crystal & symmetry & system & theory & remark & result \\
\hline
In$_{2}$AuPd$_{2}$Ag & P3m1 & +0.8% biaxial strain in the (11-20) plane & DFT (PBEsol) & - & lattice constant a 4.583 Å; lattice constant c 5.715 Å; density 12.04 g/cm³; mean distance to the nearest neighbour 2.761 Å; shortest distance from Ag to its first shell of neighbours 2.745 Å; longest distance from Ag to its first shell of neighbours 3.402 Å \\
GaAg$_{4}$Fe$_{2}$Si & R$\bar{3}$m & - & DFT (PBE) & - & density of states within about 0.2 eV of the Fermi level 0.981 states/eV per atom; spin polarisation near the Fermi level -71.13 %; largest spin moment on one atom 2.833 μB \\
BiSb$_{5}$Se$_{9}$ & - & 2D sheet, +1.6% uniaxial strain in its plane, at right angles to a shortest lattice vector & WC & - & electron affinity 5.05 eV \\
ordered AlSe$_{0.5}$S$_{0.5}$ & P$\bar{3}$m1 & - & PBE+D3(BJ) & - & shear modulus (Hill average) 19.59 GPa; Young's modulus (Hill average) 48.96 GPa; elastic constant C11 101.4 GPa; elastic constant C12 26.94 GPa; elastic constant C13 9.76 GPa \\
TiO$_{2}$-II & Pbcn & +1% uniaxial strain along [001] & MACE-MPA-0 (machine-learned potential) & - & energy relative to the unstrained cell 0.807 meV/atom; uniaxial stress, positive in tension 2.435 GPa \\
ordered PbHf$_{0.5}$Zr$_{0.5}$O$_{3}$ & Fm$\bar{3}$m & - & DFT (PBEsol) & doubtful & hole mass (harmonic mean over directions) 0.714 m_e \\
ordered InTe$_{0.5}$S$_{0.5}$ & P4/mbm & - & DFT (PBEsol) & - & volume 27.5 Å³/atom \\
V$_{2}$Se$_{5}$ & Pbam & - & DFT (PBEsol) & - & volume 22.5 Å³/atom \\
In$_{2}$CuAg & Pmm2 & at 8 GPa & WC & - & calculated band gap 0.00 eV \\
Ge$_{2}$SiC & Cm & +3% uniaxial strain along [001] & r2SCAN meta-GGA & - & volume 16.3 Å³/atom \\
TiAgSc$_{2}$N$_{4}$ & P$\bar{6}$m2 & -1% biaxial strain in the (0001) plane & DFT (PBE) & - & density of states within about 0.2 eV of the Fermi level 0.162 states/eV per atom; energy relative to the unstrained cell 2.658 meV/atom; mean in-plane stress, positive in tension -3.223 GPa \\
Sn$_{6}$C$_{5}$Ge & Pmm2 & - & PET-OMAD-S (machine-learned potential) & - & lowest optical phonon at the zone centre (negative if imaginary) 64.70 cm⁻¹ \\